DFT results

When tetragonal CaCs2F2H2 [#139] is calculated with PBEsol, the elastic constant C13 is 9.80 GPa, the elastic constant C33 is 35.11 GPa, the elastic constant C44 is 8.05 GPa, the ν_VRH is 0.264, the polycrystalline longitudinal sound velocity is 3.431 km s⁻¹ and the transverse elastic wave velocity in the polycrystal is 1.942 km s⁻¹.